Calculated properties

Within r2SCAN+rVV10, HfTeTi [P4/nmm, tetragonal] is found to have a magnetization M of 0.00 μB/atom. Within r²SCAN, Cs2H17 [Pmm2, orthorhombic] is found to have a magnetization M of 0.00 μB/atom. Within r²SCAN, LuO6PaSr2 [P21/c, monoclinic] is found to have a magnetization M of 0.00 μB/atom. Within r2SCAN+rVV10, H2O2Zn [P-3m1, trigonal] is found to have a magnetization M of 0.00 μB/atom. Within r²SCAN, Rh2Ru4Sb3Ti3 [P-3m1, trigonal] is found to have a magnetization M of 0.42 μB/atom. Within r²SCAN, H2InY2Zn2 [P4bm, tetragonal] is found to have a magnetization M of 0.00 μB/atom. Within r²SCAN, C5Hf2TaW2 [I4/mmm, tetragonal] is found to have a magnetization M of 0.00 μB/atom. FeO8S2Sr [C2/m, monoclinic] was studied in r2SCAN+U, where its magnetization M equals 0.00 μB/atom. Within PBE, Be2ILa2 [P63/mmc, hexagonal] is found to have a magnetization M of 0.00 μB/atom. Within r2SCAN+rVV10, KS6ScSn2 [C2/m, monoclinic] is found to have a magnetization M of 0.00 μB/atom. Within r²SCAN, Ruddlesden-Popper Co2F7K3 is found to have a magnetization M of 0.00 μB/atom. Within r2SCAN+rVV10, Cl16Ti6Y [Pnnm, orthorhombic] (remark: the magnetic order is undecided) is found to have a magnetization M of 0.04 μB/atom. Within r²SCAN, CIr3Li4Sn [P3, trigonal] is found to have a magnetization M of 0.00 μB/atom. TbAuGa [P63/mmc] was studied in r²SCAN (remark: 4f moments left out), where its magnetization M equals 0.00 μB/atom. Within PBE, Co2GaLi [Fm-3m, cubic] is found to have a magnetization M of 0.31 μB/atom. D019 GaTi3 [P63/mmc, hexagonal] was studied in PBE, where its magnetization M equals 0.00 μB/atom. MnRuSn4 [I422, tetragonal] was studied in r²SCAN (remark: the magnetic order is undecided), where its magnetization M equals 0.00 μB/atom. Within r2SCAN+rVV10, CsPbBr2Cl [Pnma] is found to have a magnetization M of 0.00 μB/atom. Within r2SCAN+rVV10, F2Na [C2/m, monoclinic] is found to have a magnetization M of 0.00 μB/atom. Within PBE, Co2EuGa3 [Cmcm, orthorhombic] is found to have a magnetization M of 0.00 μB/atom. Within r²SCAN, CsNa4Cu [I4/mcm] is found to have a magnetization M of 0.00 μB/atom. Ta2TcTi [F-43m, cubic] was studied in r2SCAN+rVV10, where its magnetization M equals 0.00 μB/atom. Cu2NaSb2 [P4/nmm, tetragonal] was studied in r2SCAN+rVV10, where its magnetization M equals 0.00 μB/atom. Within PBE, CeBC3 [Pbam] is found to have a magnetization M of 0.12 μB/atom. Within vdW-DF3-opt2, NbSeSCl2 [P-1] is found to have a magnetization M of 0.00 μB/atom. NbO4V [P212121, orthorhombic] was studied in r²SCAN, where its magnetization M equals 0.33 μB/atom. BCa2FN2 [R-3m, rhombohedral] was studied in r²SCAN, where its magnetization M equals 0.00 μB/atom. H8Li2Ru [I-42m, tetragonal] was studied in r2SCAN+rVV10, where its magnetization M equals 0.00 μB/atom. MgZn3Te4 [I-42m] was studied in r²SCAN, where its magnetization M equals 0.00 μB/atom. Within r2SCAN+rVV10, CuNaO2 [C2/m, monoclinic] is found to have a magnetization M of 0.00 μB/atom. Within r²SCAN, BKO8S2 [C2, monoclinic] is found to have a magnetization M of 0.00 μB/atom. Within rev-vdW-DF2, zincblende BrCu is found to have a magnetization M of 0.00 μB/atom.